First-principles data

At the ωB97M-V//ωB97X-D3(BJ) level, the gas-phase ion-pair formation e⁻ + TaCl(NMe2) → TaCl⁺ + NMe2⁻ + e⁻ (remark: not checked against measurements; a ground state's spin is unsure; spin-contaminated) shows a 0 K thermochemical threshold energy of 11.33 eV.

At the PBE0-D3(BJ)//ωB97X-D3(BJ) level, dissociative ionization of gas-phase CHClBrI by electron impact to give CHBrI⁺ + Cl + 2e⁻ shows a 0 K thermochemical threshold energy of 11.05 eV.

At the r2SCAN level, near-interface O vacancy in Si<sub>2</sub>N<sub>2</sub>O/Si(001) (2.8 Å from interface 2 on the amorphous Si<sub>2</sub>N<sub>2</sub>O side, bonded to 2 Si atoms, E<sub>F</sub> at the valence-band top of Si, relative to molecular O<sub>2</sub>) (remark: one site in one model; not checked against measurements) shows a formation energy, charge state +2 of 5.85 eV, a formation energy, charge state +1 of 6.24 eV and a formation energy, charge state 0 of 5.82 eV.

At the RPBE level, copper at the coincidence-lattice interface of molybdenum (110) with the (0001) face of β-phase Si<sub>3</sub>N<sub>4</sub> (solute coverage 1 atom per 1.05 nm², 15:2 coincidence cell, 19.5° rotation, Si<sub>3</sub>N<sub>4</sub> strained 3.6% and 1.5%) (remark: the same calculation in r2SCAN missed its lab check; an idealized interface, with no sites tried inside the Si3N4; the fracture surfaces are metastable) shows a ΔW<sub>sep</sub> per solute atom (Rice-Wang), solute on the Mo fracture surface, negative for embrittlement of 0.26 eV.

At the DD-PBE0 level, diffusion of the pair of substitutional As and a vacancy on Si sites along the Σ7 (321)[-111] symmetric tilt grain boundary in diamond-cubic Si (charge 0) (remark: not checked against measurements) shows an energy of the segregated defect minus that of the same defect in bulk Si of -2.31 eV.

According to r2SCAN, a Ga atom (bonded to 4 O; 2.79 Å from the defect) at interstitial H (charge -1; as a hydroxyl; nearest metals In at 2.7 Å, In at 2.7 Å, In at 2.7 Å, Ga at 2.8 Å and In at 3.2 Å) in amorphous In-Ga-O with In:Ga = 3:1 (remark: such values missed their lab check; a learned potential made the glass; metals trap two of the electrons, and in HSE06 such forms are almost never as stable as charge +1; includes a lasting rearrangement of the glass) has a ⁷¹Ga C_Q of 23.3 MHz and a quadrupolar asymmetry parameter η<sub>Q</sub> of 0.21.

According to PBEsol, the W impurity on the (111) surface of copper [Fm-3m] (unreconstructed vicinal (557), A-type steps, 12.4 Å terraces, W substituting for a step-edge Cu atom, one per 7.6 Å of step length) has a vertical distance above the unrelaxed step edge of -0.12 Å, a lateral position relative to the bulk-terminated step edge (lower-terrace side positive) of -0.03 Å and a nearest W–Cu separation of 2.49 Å.

At the PBEsol ΔSCF on r2SCAN+rVV10 geometries level, a C atom (in a molecule with no bond to the surface; bonded to H and 2 C; one of 5 alike) of intact adsorbed PhSH on silanol-terminated SiO<sub>2</sub> (α-cristobalite, (101) face) with 4.9 single ≡Si–OH sites per nm² (surface concentration Γ = 0.61 nm⁻²) (remark: not checked against measurements) shows a core-level C 1s binding-energy shift (relative to C bonded to H and 2 C in gaseous PhSH, 1.39 and 1.40 Å from its heavy neighbours) of -0.15 eV.